Computed values

With r²SCAN, we obtain for Cd_Pd (next to 2 Pd and 8 Ti) in Ti3Pd5 [P4/mmm] (1 in 20) a D(E) averaged from about 0.4 eV below to about 0.4 eV above E_F of 0.683 states/eV per atom.
With GGA-PBEsol, we obtain for NiTi [P31m] a D(E) averaged from about 0.4 eV below to about 0.4 eV above E_F of 1.171 states/eV per atom and a largest single-site spin moment (m_max) of 0.001 μ_B.
With r²SCAN+D4, we obtain for Sr4CaB3N6 [Im-3m] a D(E) averaged from about 0.4 eV below to about 0.4 eV above E_F of 0.403 states/eV per atom.
With TM, we obtain for Nb_Ta (q = 0) (next to 8 Ta) in Ta6NbMo [Cmmm] (32-atom cell) a D(E) averaged from about 0.4 eV below to about 0.4 eV above E_F of 1.251 states/eV per atom.
With HSE06, we obtain for Y3Sb [P1] a D(E) averaged from about 0.4 eV below to about 0.4 eV above E_F of 0.944 states/eV per atom.
With BEEF-vdW, we obtain for Cr_V (14-fold site) in V8W [I4/mmm] (1 in 24) a D(E) averaged from about 0.4 eV below to about 0.4 eV above E_F of 1.439 states/eV per atom.
With BEEF-vdW, we obtain for Pt_Ni (next to 4 Ir and 8 Ni) in IrNi6Cu [P4/mmm] (1 in 24) a D(E) averaged from about 0.4 eV below to about 0.4 eV above E_F of 1.365 states/eV per atom, an electron spin polarization in an energy window around E_F of -30.67 % and a largest single-site spin moment (m_max) of 0.678 μ_B.
With GGA-PBEsol, we obtain for V_Pt (q = 0) in HfPtSi2 [Pmn21] (32-atom cell) a D(E) averaged from about 0.4 eV below to about 0.4 eV above E_F of 0.360 states/eV per atom.
With r²SCAN+rVV10, we obtain for W_Cr (q = 0) in CrV2WN4 [P-6m2] (32-atom cell) a D(E) averaged from about 0.4 eV below to about 0.4 eV above E_F of 0.477 states/eV per atom.
Calculations on Zn_Zr (q = 0) in ZrAgZn2 [P4/mmm] (32-atom cell) with r²SCAN yield a D(E) averaged from about 0.4 eV below to about 0.4 eV above E_F of 0.479 states/eV per atom.
With GGA-PBEsol, we obtain for Nb3VB4 [Cm] a D(E) averaged from about 0.4 eV below to about 0.4 eV above E_F of 0.282 states/eV per atom and a ΔH_mix relative to NbB (Cmcm) and VB (Cmcm) of 40.12 meV atom⁻¹.
Calculations on Ga_Ge in IrGe2 [Fm-3m] (1 in 16) with GGA-PBEsol yield a D(E) averaged from about 0.4 eV below to about 0.4 eV above E_F of 0.468 states/eV per atom.
With GGA-PBEsol, we obtain for Sr substituting for Ba (10-fold site) in Ba3Cr2O8 [R-3m] (1 in 6) a D(E) averaged from about 0.4 eV below to about 0.4 eV above E_F of 0.397 states/eV per atom, an electron spin polarization in an energy window around E_F of 98.02 %, a total magnetization of the cell of 4 μ_B and a largest single-site spin moment (m_max) of 0.716 μ_B.
With HSE06, we obtain for V_Al (q = 0) (14-fold site) in IrCuAl2 [Cmme] (32-atom cell) a D(E) averaged from about 0.4 eV below to about 0.4 eV above E_F of 0.176 states/eV per atom.
Calculations on Pd_i (q = 0) in PdIn2 [I4/mcm] (24-atom cell) with r²SCAN yield a D(E) averaged from about 0.4 eV below to about 0.4 eV above E_F of 0.392 states/eV per atom.
Calculations on Al substituting for Pt (8-fold site) in Pt2AuZn7 [P3m1] (1 in 6) with HSE06 (remark: doubtful) yield a D(E) averaged from about 0.4 eV below to about 0.4 eV above E_F of 0.249 states/eV per atom.
Calculations on TaW3S8 [Imm2] with r²SCAN yield a D(E) averaged from about 0.4 eV below to about 0.4 eV above E_F of 0.222 states/eV per atom.
Calculations on Te_Pt (q = 0) (site 3 of 3) in TaPt3Se6Te2 [P3m1] (36-atom cell) with r²SCAN+rVV10 yield a D(E) averaged from about 0.4 eV below to about 0.4 eV above E_F of 0.357 states/eV per atom.
Calculations on ZrTi6N7 [I4/mmm] with LDA yield a D(E) averaged from about 0.4 eV below to about 0.4 eV above E_F of 0.420 states/eV per atom.
With HSE06, we obtain for V_Au (q = 0) in Au2Cu3 [R-3m] (35-atom cell) a D(E) averaged from about 0.4 eV below to about 0.4 eV above E_F of 0.222 states/eV per atom.
Calculations on F_i (q = 0) in SnPt3Se8 [C2/m] (24-atom cell) with rVV10 (remark: doubtful: it relaxed to a cell whose proportions differ from the given one's by over 8%) yield a D(E) averaged from about 0.4 eV below to about 0.4 eV above E_F of 0.234 states/eV per atom.
Calculations on Ta_Ca in Ca2Pd3Ga [R-3m] (12.5% Ta) with HSE06 yield a D(E) averaged from about 0.4 eV below to about 0.4 eV above E_F of 0.376 states/eV per atom.
Calculations on a neutral Pd vacancy in CoPdO3 [R-3] (40-atom cell) with GGA-PBEsol yield a D(E) averaged from about 0.4 eV below to about 0.4 eV above E_F of 0.616 states/eV per atom.
With GGA-PBEsol, we obtain for Ru_V in MgV2O4 [I41/amd] (1 in 8) a D(E) averaged from about 0.4 eV below to about 0.4 eV above E_F of 0.611 states/eV per atom, an electron spin polarization in an energy window around E_F of 4.14 %, a total magnetization of the cell of 1.345 μ_B and a largest single-site spin moment (m_max) of 1.484 μ_B.